Within HSE06 hybrid DFT, the point defect V_Se^{0} (site 8 of 8) in Cd5Zn3Se8 (Cm) (vs. pure elements, 32 atoms/cell) (remark: doubtful: it includes the strain energy of another functional's geometry) is found to have a formation enthalpy of 2.99 eV.
Within DFT (PBEsol), the point defect H_i^{0} in Ti6NbMoC4 (R3m) (vs. pure elements, 24 atoms/cell) is found to have a formation enthalpy of -0.98 eV.
Within DFT (PBEsol), the point defect V_Ti^{0} (site 1 of 3) in Ti5O (C2/c) (Ti-rich limit, 36-atom supercell) is found to have a formation enthalpy of 2.80 eV.
The point defect V_Ba^{0} (site 1 of 3) in Ba5LaO6 (C2/m) (vs. pure elements, 36 atoms/cell) was studied in HSE06 hybrid DFT (remark: doubtful: it includes the strain energy of another functional's geometry), where its formation enthalpy equals 0.31 eV.
Within HSE06 hybrid DFT, the point defect V_Au^{0} in Ca4PdAu2Ag (R-3m) (vs. pure elements, 32 atoms/cell) (remark: doubtful: it includes the strain energy of another functional's geometry) is found to have a formation enthalpy of 1.48 eV.
The point defect V_Pb^{0} (site 2 of 2) in Mg2Pb3S5 (C2/m) (vs. pure elements, 40 atoms/cell) was studied in HSE06 hybrid DFT (remark: doubtful: it includes the strain energy of another functional's geometry), where its formation enthalpy equals 2.45 eV.
Within MACE-MPA-0 (machine-learned potential), the point defect Sb_i^{0} in In7As2Sb5 (P1) (vs. pure elements, 42 atoms/cell) is found to have a formation enthalpy of 1.89 eV.
The point defect V_Fe^{0} (next to 8 Ni and 4 Pt) in Fe4Pt3Ni9 (Cmmm) (vs. pure elements, 32 atoms/cell) was studied in DFT (PBEsol), where its formation enthalpy equals 1.33 eV.
The point defect Ba_i^{0} in K2BaTa3O9 (P-3m1) (vs. pure elements, 30 atoms/cell) was studied in DFT (PBEsol), where its formation enthalpy equals 4.18 eV.
The point defect V_Ir^{0} in WMoRu4Ir2 (Amm2) (vs. pure elements, 32 atoms/cell) was studied in r2SCAN+rVV10+SOC (remark: doubtful: it includes the strain energy of another functional's geometry), where its formation enthalpy equals 3.93 eV.
A neutral As vacancy (site 1 of 4) in In2PAs (P3m1) (48-atom cell, from the pure elements) was studied in r2SCAN meta-GGA (remark: doubtful), where its formation enthalpy equals 2.85 eV.
The point defect Li_i^{0} in YSc5InN7 (Cm) (vs. pure elements, 28 atoms/cell) was studied in DFT-LDA (remark: doubtful: it includes the strain energy of another functional's geometry), where its formation enthalpy equals 1.62 eV.
Within r2SCAN meta-GGA, a neutral vanadium antisite on the Ga site in V2FeGa (Ama2) (vs. pure elements, 32 atoms/cell) is found to have a formation enthalpy of 0.80 eV.
Within optPBE-vdW, the point defect F_i^{0} in PbCd2Se3 (C2/c) (vs. pure elements, 36 atoms/cell) (remark: doubtful: it includes the strain energy of another functional's geometry) is found to have a formation enthalpy of -1.78 eV.
The point defect Bi_Pd^{0} in Ba5Pd2Bi (Fmmm) (vs. pure elements, 32 atoms/cell) was studied in PET-OMAD-S (machine-learned potential), where its formation enthalpy equals -0.91 eV.
The point defect V_Sn^{0} (site 3 of 3) in SiSn (C2) (Sn-rich limit, 30-atom supercell) was studied in DFT-LDA (remark: doubtful: it includes the strain energy of another functional's geometry), where its formation enthalpy equals 2.68 eV.
Within AM05, a neutral Cu interstitial in Ba4Au2AsP (P2/m) (32-atom cell, from the pure elements) (remark: doubtful: it includes the strain energy of another functional's geometry) is found to have a formation enthalpy of 0.83 eV.
The point defect V_Ir^{0} in CaIr2In7 (I4/mmm) (vs. pure elements, 30 atoms/cell) was studied in r2SCAN meta-GGA, where its formation enthalpy equals 0.77 eV.
The point defect V_Nb^{0} (14-fold site) in Ti4Nb3Pd (Pmmm) (vs. pure elements, 32 atoms/cell) was studied in vdW-DF2 (remark: doubtful: it includes the strain energy of another functional's geometry), where its formation enthalpy equals 1.46 eV.
The point defect V_C^{0} in HfRu3C (Pm-3m) (vs. pure elements, 40 atoms/cell) was studied in SevenNet-l3i5 (machine-learned potential), where its formation enthalpy equals 0.48 eV.
The point defect V_Al^{0} (12-fold site) in G-phase Ti6Ni7Al16 (vs. pure elements, 29 atoms/cell) was studied in DFT-LDA (remark: doubtful: it includes the strain energy of another functional's geometry), where its formation enthalpy equals 2.54 eV.
Within PBEsol+D4, a neutral Al-on-Ga antisite (next to 3 P and 1 Sb) in Ga4Al2P3Sb3 (Pm) (24-atom cell, from the pure elements) is found to have a formation enthalpy of -0.24 eV.
The point defect Mg_Ag^{0} in Mg4La5Ag (P4/mmm) (vs. pure elements, 40 atoms/cell) was studied in r2SCAN meta-GGA, where its formation enthalpy equals 0.47 eV.
Within DFT (PBEsol), a neutral O interstitial in YSO (Cmce) (36-atom cell, from the pure elements) (remark: doubtful: it relaxed to a cell whose proportions differ from the given one's by over 8%) is found to have a formation enthalpy of -0.94 eV.
Within HSE06 hybrid DFT, the point defect V_S^{0} (site 1 of 3) in CdZn5S3Se3 (R3) (vs. pure elements, 24 atoms/cell) is found to have a formation enthalpy of 3.87 eV.
Within r2SCAN meta-GGA, a neutral V-on-Ti antisite in TiV2N (P4/nmm) (32-atom cell, from the pure elements) is found to have a formation enthalpy of 1.19 eV.
Within PET-OMat-S (machine-learned potential), the point defect V_As^{0} (site 1 of 6) in In2BAs3 (P3m1) (vs. pure elements, 48 atoms/cell) is found to have a formation enthalpy of 1.28 eV.
The point defect H_i^{0} in W3Mo5 (P4mm) (W-rich limit, 32-atom supercell) was studied in r2SCAN+SOC (remark: doubtful: it includes the strain energy of another functional's geometry), where its formation enthalpy equals 0.67 eV.
Within HSE06 hybrid DFT, the point defect P_N^{0} (site 2 of 2) in Ga4N3P (I-42m) (vs. pure elements, 32 atoms/cell) (remark: doubtful: it includes the strain energy of another functional's geometry) is found to have a formation enthalpy of 1.60 eV.
Within PBEsol+D3, a neutral Zn-on-Mg antisite (next to 4 S) in Mg3Zn3S5Se (Cm) (36-atom cell, from the pure elements) (remark: doubtful: it includes the strain energy of another functional's geometry) is found to have a formation enthalpy of 1.44 eV.
Within r2SCAN meta-GGA, a neutral C interstitial in V5Co (Cmmm) (36-atom cell, Co-rich) is found to have a formation enthalpy of -0.83 eV.
The point defect V_C^{0} (site 2 of 3) in NbSi4C5 (I-4m2) (vs. pure elements, 50 atoms/cell) was studied in DFT (PBEsol) (remark: doubtful: the cell isn't fully relaxed), where its formation enthalpy equals 3.87 eV.